Calculated properties

Cr4MnGa intermetallic (space group No. 12) by r²SCAN + SOC -> MAE/V 0.11 MJ/m³, magnetic anisotropy energy (MAE) 0.011 meV per magnetic atom
strontium indium nitride (SrIn2N2) (space group No. 194) by r²SCAN + SOC (remark: The undoped crystal's own electrons and holes change the coefficient by 10 μV/K or more up to 10¹⁹ per cm³ at 900 K, and the second set's often at heavier doping and lower temperature too. Those values hang on the gap, and on giving electrons and holes the same relaxation time. r2SCAN usually makes a gap too narrow. HSE06 gives these bands a gap of 1.12 eV) -> thermopower S (undoped, a direction, 300 K) -953 uV/K, intrinsic Seebeck coefficient along the c axis at 900 K -84 uV/K
bismuth copper oxytelluride (BiCuOTe) (space group No. 129) by r²SCAN + SOC (remark: The undoped crystal's own electrons and holes change the coefficient by 10 μV/K or more up to 10²⁰ per cm³ at 300 K, up to 10²⁰ at 600 K and up to 10²¹ at 900 K, and the second set's often at heavier doping and lower temperature too. Those values, of which some even have their sign reversed, hang on the overlap, and on giving electrons and holes the same relaxation time. r2SCAN can close a real gap. HSE06 gives these bands a gap of 0.20 eV) -> thermopower S (undoped, a direction, 900 K) 0 uV/K
cesium potassium iridium oxide (Cs2K2IrO6) (space group No. 12) by r²SCAN -> electric field gradient (EFG) V_zz at iridium nuclei 26.2 ×10²¹ V/m², η_Q(Ir) 0.03, magnitude of e²qQ/h at the Ir site 517 MHz, highest Ir NQR frequency 259 MHz
Al8C3N4 (space group R-3m), electrons by HSE06 + SOC -> (S²σ/τ)_max at room temperature 0.67 ×10¹⁰ W/(m K² s), (S²σ/τ)_max at T = 600 K 2.2 ×10¹⁰ W/(m K² s), (S²σ/τ)_max at T = 900 K 4.2 ×10¹⁰ W/(m K² s)
BZO (BaZrO3) (space group No. 167), Cl incorporated on the O sublattice (Cl(O)), in the growth limit that most favours this defect by r²SCAN with HSE06 band edges (remark: further charges may be stable) -> E_form at the VBM (q = +1) -1.50 eV
lanthanum cobalt bromide (La4CoBr5) (space group No. 12) by r²SCAN+rVV10 -> calculated electronic band gap 0.11 eV
strontium bismuth iridium oxide (Sr2BiIrO6) (space group No. 14), Ir-193 Mossbauer data by r²SCAN -> iridium quadrupole splitting Δ 3.09 mm/s, electric field gradient (EFG) V_zz at iridium nuclei 19.4 ×10²¹ V/m², η_Q(Ir) 0.46
KMgIrCl6 (space group P-31c) by r²SCAN+rVV10 -> electric field gradient (EFG) V_zz at iridium nuclei 0.99 ×10²¹ V/m², η_Q(Ir) 0.00, magnitude of e²qQ/h at the Ir site 19.6 MHz, highest Ir NQR frequency 9.78 MHz
scandium cobalt antimonide (Sc2CoSb) (space group No. 11) by r²SCAN -> η_Q(Co) 0.06
cesium rubidium gold oxide (Cs2Rb5Au3O2) (space group No. 139) by r²SCAN -> magnitude of e²qQ/h at the O site 0.014 MHz
Mg3SeS2 (space group Immm), interstitial Se, in the growth that favours it most by r²SCAN with HSE06 band edges -> E_form at the VBM (q = +1) 1.82 eV
Li2IrO3 (space group P-1) by r²SCAN -> n-type DOS effective mass 9.5 m_e, effective density of states for electrons at room temperature 7.3e+20 per cm³, energy separation to the next conduction band 1.67 eV, hole eff. mass 3.4 m_e, density of states effective mass of holes 6.8 m_e, N_V (300 K) 4.5e+20 per cm³
sodium neptunium tantalum nitride (Na4NpTa3N8) (space group No. 166) by r²SCAN -> distance to the convex hull 27 meV per atom
F3N4Sr8 (space group No. 12) by r²SCAN -> net spin moment 0.00 μ_B/atom
vanadium platinum carbide (V3PtC) (space group No. 166) by r²SCAN -> absorptive part of the interband relative permittivity at 3 eV 21, absorptive part of the interband relative permittivity at 5 eV 10
La6RuIr2Au intermetallic (space group No. 146) by r²SCAN -> electric field gradient (EFG) V_zz at gold nuclei -12.2 ×10²¹ V/m², η_Q(Au) 0.00
Sc2Pt2Au intermetallic (space group No. 127) by r²SCAN -> electric field gradient (EFG) V_zz at platinum nuclei 22.0 ×10²¹ V/m², η_Q(Pt) 0.14
chromium orthovanadate (CrVO4) (space group No. 12) by r²SCAN+U -> elastic stiffness C25 -2.9 GPa
Y2Ga2Al intermetallic (space group No. 12) by r²SCAN -> electric field gradient (EFG) V_zz at aluminum nuclei 1.09 ×10²¹ V/m², η_Q(Al) 0.98, magnitude of e²qQ/h at the Al site 3.88 MHz, highest Al NQR frequency 1.03 MHz
rubidium calcium cerium sulfide (Rb3CaCe3S8) (space group No. 166) by r²SCAN+rVV10 -> electric field gradient (EFG) V_zz at rubidium nuclei -5.10 ×10²¹ V/m², η_Q(Rb) 0.69, magnitude of e²qQ/h at the Rb site 16.5 MHz, highest Rb NQR frequency 8.86 MHz, electric field gradient (EFG) V_zz at calcium nuclei 1.31 ×10²¹ V/m², η_Q(Ca) 0.00
ML bismuth oxybromide supported on molybdenum disilicide (110) by r²SCAN+rVV10 with HSE06 band edges (remark: this method failed a lab check: a barrier's change between two contacts, against spectra) -> electron barrier height -0.679 eV
cobalt iridium germanide (CoIrGe4) (space group No. 123) by r²SCAN -> electric field gradient (EFG) V_zz at iridium nuclei -5.29 ×10²¹ V/m², η_Q(Ir) 0.00
Ba8IrAgAu2 intermetallic (space group No. 10), Ir-193 Mossbauer data by r²SCAN -> iridium quadrupole splitting Δ 0.25 mm/s, electric field gradient (EFG) V_zz at iridium nuclei 1.59 ×10²¹ V/m², η_Q(Ir) 0.51
Pt2AuAl (space group P4/mmm) by r²SCAN -> electric field gradient (EFG) V_zz at platinum nuclei -15.2 ×10²¹ V/m², η_Q(Pt) 0.38, electric field gradient (EFG) V_zz at gold nuclei -15.2 ×10²¹ V/m², η_Q(Au) 0.00, magnitude of e²qQ/h at the Au site 200 MHz, highest Au NQR frequency 100 MHz
dysprosium iron gallium sulfide (Dy3FeGaS7) (space group No. 173) by r²SCAN shifted to the HSE06 gap (remark: 4f levels left out) -> calculated E_onset − E_g 0.37 eV, optical absorption edge at 10 μm⁻¹ (direct transitions only) 3.59 eV, optical absorption coefficient for vertical transitions at a wavelength of 589 nm 0.00 per μm, theoretical maximum power conversion efficiency of a 0.5 μm thick solar cell from direct absorption 3.8 %
La3FeGa5 intermetallic (space group No. 189) by r²SCAN -> electric field gradient (EFG) V_zz at lanthanum nuclei 9.58 ×10²¹ V/m², η_Q(La) 0.83, magnitude of e²qQ/h at the La site 47.7 MHz, highest La NQR frequency 9.47 MHz, electric field gradient (EFG) V_zz at iron nuclei 3.27 ×10²¹ V/m², η_Q(Fe) 0.90
lithium lanthanum tetraphosphate (LiLaP4O12) (space group No. 15), n-type carriers by HSE06 + SOC -> Seebeck coefficient α for a doping density of 1e+18/cm³ at 900 K -574 uV/K, Seebeck coefficient α for a doping density of 1e+19/cm³ at 900 K -377 uV/K, Seebeck coefficient α for a doping density of 1e+20/cm³ at 900 K -193 uV/K, Seebeck coefficient α for a doping density of 1e+21/cm³ at 900 K -58 uV/K
strontium calcium iridium oxide (Sr3CaIrO6) (space group No. 167), neutral Sr vacancy (V(Sr)), Sr-rich by r²SCAN (remark: ends as Ca on Sr's site, 4.9 Å from a vacancy of Ca) -> defect formation enthalpy ΔH_f 5.54 eV
CTeY3 (space group No. 63) by r²SCAN -> net spin moment 0.00 μ_B/atom
iron iridium silicide (Fe2IrSi) (space group No. 99), Ir-193 Mossbauer data by r²SCAN -> iridium quadrupole splitting Δ -1.20 mm/s, electric field gradient (EFG) V_zz at iridium nuclei -7.79 ×10²¹ V/m², η_Q(Ir) 0.00
cadmium zinc selenide (CdZn4Se5) (space group No. 160) by r²SCAN + SOC -> intrinsic electrical conductivity in the a direction divided by the relaxation time at 600 K 1.4e-05 ×10¹⁸ per Ω m s, intrinsic σ/τ along c at 600 K 1.2e-05 ×10¹⁸ per Ω m s